First-principles data

compound, symmetry, case, functional, formation energy [eV per atom]
TiSiS4, "Cmmm, no. 65", -, PET-OMAD-S (machine-learned potential), -0.85
Cd2SiGeN4, "P3m1, no. 156", 1 + 1 superlattice, PET-MAD-S 1.6 (machine-learned potential), -0.01